Q: What does PBE give for sperrylite (PtAs$_{2}$)?
A: The computed band gap is 0.27 eV.
Experiment gives it a band gap of 0.5 eV.

Q: What does HSE06@PBE give for beta-cristobalite SiO2 (space group I-42d) (at 8 GPa)?
A: The computed band gap is 8.35 eV.
Measurements on SiO2 (amorphous) at ambient pressure find a band gap of 8.9 eV (approximate).

Q: What does PBEsol give for ε-FeSi (space group P213) (at 8 GPa) (remark: doubtful: the gap is so narrow that the bands may be crossed or inverted)?
A: The computed band gap is 0.12 eV.
Experimentally, FeSi (cubic, P213) at ambient pressure has a band gap of 0.06 eV (approximate, below 100 K; gap closes at higher temperature).

Task: estimate the revPBE+D3(BJ) result for AlGaSb$_{2}$ (space group P-4m2).
Answer: computed band gap 0.56 eV